DFT results

- YHfSn intermetallic in P4/nmm: r²SCAN bare Drude plasma energy 2.71 eV, lowest bare plasma energy over all polarisations 1.64 eV, position of the lowest plasmon resonance 14.42 eV, solar absorptance of an opaque sample 51 %, luminous transmittance of a 10 nm thick film 26 %, width of the hyperbolic frequency range 0.00 eV
- Ca₂Y₃NpN₆ (calcium yttrium neptunium nitride) in C2/m: r²SCAN me* 0.51 m0
- AuAsSe in P2₁/c: r2SCAN+rVV10 atomic volume 23.4 Å³ per atom
- Hf3Si in Pm-3n: r²SCAN minimum Hf–Hf interatomic distance 2.69 angstrom, minimum Hf–Si interatomic distance 3.00 angstrom